Simulation summary

When ordered ZnPbSe0.5S1.5 (space group Pm, no. 6) is calculated with PBEsol, the electron effective mass is 0.45 m₀.
We ran HSE06 on ordered CaAl0.5In1.5O4 (space group Pm, no. 6) (remark: doubtful) and found that its direction-averaged hole mass mh (harmonic mean) is 2.029 m₀.
When ordered CdSn0.5Si0.5Sb2 (space group I-42m, no. 121) is calculated with r2SCAN, the computed electronic band gap is 0.0 eV.
When Y4Cu4O4SSe3 (space group P4mm) is calculated with PET-OMAD-S (machine-learned potential), the shear modulus (VRH average) is 40.54 GPa, the E_VRH is 105.4 GPa, the c11 is 170.2 GPa, the c12 is 69.34 GPa, the c13 is 58.77 GPa and the c33 is 104.8 GPa.
We ran LDA+SOC on InBPSb (space group R3m, no. 160) and found that its computed minimum direct band gap is 0.461 eV.
When K6OTe2 (space group Fm-3m, no. 225) is calculated with r2SCAN, the ρ_calc is 2.761 g/cm³, the ⟨dNN⟩ is 2.778 angstrom, the length of lattice vector a is 10.68 angstrom and the mean nearest-neighbour (NN) separation for potassium is 2.492 angstrom.
We ran r2SCAN on Pb2MgSSe2 (space group Imm2) (+1.5% uniaxial strain along [100], other dimensions held) and found that its min. optical phonon freq. at Γ (imag. as negative) is -32.92 1/cm, its ε∞ (isotropic average) is 11.10 and its orientationally averaged refractive index in the long-wavelength limit is 3.332.
We ran HSE06 on Z-phase TaCrN (biaxially strained by +0.5% in the (100) plane) (remark: without LO-TO splitting) and found that its highest-frequency Γ mode without LO–TO splitting is 608 1/cm.
When NbPd2Al3 (space group P4/mmm, no. 123) is calculated with TM, the volume is 15 Å³/atom.
When Sn2S3 (space group P-3m1, no. 164) is calculated with optB88-vdW, the DOS within ~0.2 eV of EF is 0.417 states/eV per atom.
We ran MACE-MPA-0 (machine-learned potential) on MgSc2SiO6 (space group I4/m, no. 87) and found that its E_form is -3.0 eV per atom.
When ordered Ga0.8Al0.2Sb (space group I-4, no. 82) is calculated with mBJ, the direction-averaged hole mass mh (harmonic mean) is 0.133 m₀.